With LAK, we obtain for a substitutional Hf impurity at the Sc site in B1 ScN (3.7% Hf doping) a density of electronic states g(E) within roughly 0.4 eV on either side of the Fermi level of 0.062 states/eV per atom.
With HSE06, we obtain for K2TlPO4 in I-42m a ΔH_f of -2.00 eV atom⁻¹.
With SevenNet-0 (machine-learned potential), we obtain for Ni₂PdFeMn₂(110) in P4mm (3.9 Å thick layer) a surface energy γ of 1.30 J m⁻².
Calculations on Cu substituting for Hg in AgHg2GaTe4 in I-42m (1 in 8) with r2SCAN yield a lattice constant a of 6.384 angstrom, a lattice parameter c of 12.65 angstrom, an average of the 4 shortest interatomic distances from the doping site of 2.582 angstrom and a change in average atomic volume of -2.461 %.
Calculations on SnCaBa(010) in Pnma (7.9 Å thick layer) with HSE06 yield a mean NN distance of 3.250 angstrom, a distance between the top and bottom atomic planes of the slab of 6.034 angstrom and a minimum interatomic distance of 3.100 angstrom.
Calculations on AgBa in Pnma with r2SCAN yield a density of electronic states g(E) within roughly 0.2 eV on either side of the Fermi level of 0.680 states/eV per atom.
Calculations on a substitutional Sc impurity at the Ti site in Ti₄Zr in C2/m (1 of 24 replaced) with PBEsol yield a density of electronic states g(E) within roughly 0.4 eV on either side of the Fermi level of 1.528 states/eV per atom.
Calculations on AlAgMg₂S₄(100) in I4̄2m (14.2 Å thick layer) with vdW-DF3-opt2 yield an ionization potential of 6.39 eV.
Calculations on a neutral Zr-on-Hf antisite in HfZr5N6 in P-6m2 (48-atom cell, from the pure elements) with HSE06 (remark: doubtful: it includes the strain energy of another functional's geometry) yield a defect formation enthalpy ΔH_f of -0.13 eV.
Calculations on Cd₂MgSSe₂ in Cm with HISS yield a theoretical widest DOS gap near the Fermi level E_F of 2.620 eV and a theoretical gap between the highest occupied and lowest unoccupied levels of 2.620 eV.
Calculations on the (100) surface of Mg2LaZn2 in I4/mmm (4.3 Å film) with rMS-RPBEl (remark: doubtful: it includes the strain energy of another functional's geometry) yield a surface energy γ of 0.91 J m⁻².
Calculations on SrLaRu2Si2 in P4mm with r2SCAN yield a lattice constant a of 4.262 angstrom and a lattice parameter c of 7.452 angstrom.
With LDA, we obtain for Sn₃Pt₂(101̄1) in R3̄c (11.1 Å thick layer) (remark: doubtful: it includes the strain energy of another functional's geometry) a surface energy γ of 1.28 J m⁻².
Calculations on a substitutional Se impurity at the Te site (site 1 of 2) in Sc₄SbTe₃ in C2/m (1 of 18 replaced) with HSE06 yield a density of electronic states g(E) within roughly 0.4 eV on either side of the Fermi level of 0.491 states/eV per atom.
Calculations on Sb substituting for Se (next to 3 Hf) in Hf2ZrS4Se2 in P3m1 (1 in 8) with HSE06+D3(BJ) yield a substitutional energy of 2.91 eV.
With HSE06, we obtain for the (001) surface of TaRh in P4/nmm (17.9 Å film) a work function φ of 3.43 eV.